DFT results

HISS gives a Ge3≡Ge• dangling bond near the HfO2/Ge(001) interface (0.7 Å into the Ge from interface 2, the lower (001) face of Ge against HfO2, total charge 0, reaction: among the atoms of Ge• + HCl, a step that breaks Ge-Ge, Hf-O and O-H and forms Ge-H and Hf-Cl) (remark: one path at one site in one model; an end point may not be fully relaxed; not checked against measurements) an initial-state energy, E_IS, with the lone neutral dangling bond and HCl in the gas phase as the energy zero of -1.37 eV. RPBE gives a Si dangling bond back-bonded to three C atoms near the Al2O3/4H-SiC(0001) interface (0.8 Å into the 4H-SiC from interface 1, the Si face, (0001), of 4H-SiC against Al2O3, total charge 0, reaction: Si• + HCl → Si-Cl + H) (remark: one path at one site in one model; the start was held apart, and is no minimum; not checked against measurements) an initial-state energy, E_IS, with the lone neutral dangling bond and HCl in the gas phase as the energy zero of 1.94 eV.